First-principles data

[DFT-PBE] PtCoNi6 (P4/mmm): electronic DOS in a window of about ±0.4 eV centered on the Fermi energy = 1.435 states/eV per atom, spin polarisation of the electronic states near the Fermi level = -63.39 %, maximum site-projected spin moment = 1.875 μ_B
[DFT-PBE] BaSrScNbO6 (P4/nmm, #129) (remark: doubtful): harmonic mean of the directional hole effective masses = 1.535 m0
[DFT-PBE] Rh2P (Fm-3m) (remark: doubtful: it includes the strain energy of another functional's geometry): E_form = -0.76 eV per atom
[rev-vdW-DF2] Mo4S4SeTe3 (P3m1, #156), Sb replacing Te (SbTe) (site 3 of 3), 1 in 9: cell length a = 3.325 angstrom, unit-cell parameter c = 25.88 angstrom, ⟨d⟩ from the doped site to its 3 NNs = 2.771 angstrom, relative change in volume per atom = -0.626 %
[rev-vdW-DF2] MnBi2S4 (R-3m, #166), free-standing 2D crystal, 2 layers: electron affinity χ = 4.89 eV
[r²SCAN+rVV10] ZrTi2GeO8 (Pm, #6), neutral vacancy on the O sublattice (VO) (site 4 of 8), 24-atom cell, from the pure elements (remark: doubtful: it includes the strain energy of another functional's geometry): ΔE_f = 4.15 eV
[PBE0@PBE] TlBiSeTe (R3m, #160), (11-20) face, 6.5 Å film: E_vac − E_VBM = 5.02 eV
[DFT-PBEsol] TiMoAl6 (C2/m), neutral Al vacancy (next to 8 Al, 3 Mo and 1 Ti), 24-atom cell, from the pure elements: ΔE_f = 2.09 eV
[DFT (LDA)] InSc2N3 (Immm, #71), (010) face, 4.5 Å film: calculated E_g^dir = 1.560 eV
[DFT-PBEsol] YScAlN3 (P3m1, #156), C replacing N (CN) (next to 3 Al and 3 Sc), 1 in 12: net magnetic moment of the simulation cell (spin only) = 0.958 μ_B, maximum site-projected spin moment = 0.255 μ_B
[DFT-PBE] Cd3F2Br4 (I4/mmm, #139): ε_∞ (isotropic average) = 3.264
[DFT (LDA)] Mn (Fm-3m, #225), (001) face, 7.0 Å film (remark: doubtful): electronic DOS in a window of about ±0.2 eV centered on the Fermi energy = 1.982 states/eV per atom
[r²SCAN+rVV10] Bi2Se3 (Pnma, #62): calculated E_g^dir = 1.225 eV [observed: Bi2Se3 (tetradymite type, R-3m): band gap = 0.28 eV]
[DFT-PBE] LiBiO3 (R-3) (remark: doubtful): static ε_r = 15.1
[PET-OMat-S (machine-learned potential)] Ba2MnFeO6 (P4/mmm, #123): Hill shear modulus = 74.68 GPa, VRH Young's modulus = 183.2 GPa, elastic constant C11 = 187.4 GPa, elastic constant C12 = 69.34 GPa, elastic constant C13 = 74.87 GPa, elastic constant C33 = 192.4 GPa
[r²SCAN+D3(BJ)] HfSnS4 (P2/m, #10), free-standing 2D crystal, 2 layers: E_vac − E_VBM = 6.91 eV
[DFT-HSE06] Sb4S3Te3 (Cm, #8) (remark: doubtful: the step to a band edge, which was taken from another method's bands, may not hold here): calculated energy band gap = 0.17 eV
[PBEsol+D3(BJ)] As2Te3 (C2/m): calculated ε(lowest unoccupied) − ε(highest occupied) = 0.123 eV
[rev-vdW-DF2] WMoSe2Te2 (P3m1, #156), Sb replacing Se (SbSe) (next to 3 Mo), 1 in 8: energy of substitution = 1.79 eV
[DFT (LDA)] Ge2Sc2Se5 (P-3m1, #164), free-standing 2D crystal, 2 layers: E_vac − E_VBM = 6.06 eV
[DFT-r2SCAN] SnSi3 (R3m, #160), Sb replacing Sn (SbSn), 1 in 7: energy of substitution = 0.56 eV
[vdW-DF-cx] HfVO4 (P21, #4), (001) face, 5.0 Å film (remark: doubtful: it includes the strain energy of another functional's geometry): E_surf = 2.71 J m⁻²
[PET-OMat-S (machine-learned potential)] FeCo2 (P-3m1, #164), (11-20) face, 3.7 Å film: E_surf = 2.44 J m⁻²
[DFT-HSE06] ScInAl2O6 (R3, #146), neutral vacancy on the Sc sublattice (VSc), 40-atom cell: calculated max. energy gap near E_F = 3.200 eV, calculated ε(lowest unoccupied) − ε(highest occupied) = 0.702 eV, net magnetic moment of the simulation cell (spin only) = 3 μ_B, maximum site-projected spin moment = 0.588 μ_B
[DFT (LDA)] MgCdCl4 (P2/c, #13), free-standing 2D crystal, 1 layer: calculated E_g^dir = 4.115 eV
[revPBE] ilmenite CdTiO3 (R-3), (10-11) surface, 13.0 Å film (remark: doubtful: it includes the strain energy of another functional's geometry): E_surf = 0.89 J m⁻²
[PBE+D4] MgCdTe2 (R3m, #160), (11-20) face, 6.9 Å film: electron affinity χ = 3.49 eV
[PET-OMAD-S+D3(BJ) (machine-learned potential)] 1T-SnSe2 (P-3m1), sheet, 3 layers: energy of cleavage = 0.65 J m⁻²
[optB88-vdW] Zn2NCl (R3m, #160), free-standing 2D crystal, 3 layers (remark: doubtful): vacuum work function = 3.62 eV
[PET-OMat-S+D3(BJ) (machine-learned potential)] wurtzite CdTe, (10-10) face, 4.0 Å film: E_surf = 0.31 J m⁻²
[MS2] Ge6TeSe5 (Cm, #8), neutral vacancy on the Ge sublattice (VGe) (site 4 of 4), 36-atom cell: calculated max. energy gap near E_F = 0.411 eV, calculated ε(lowest unoccupied) − ε(highest occupied) = 0.000 eV
[DFT (LDA)] chalcopyrite-type CuPN2, (110) face, 4.6 Å film: E_vac − E_VBM = 5.95 eV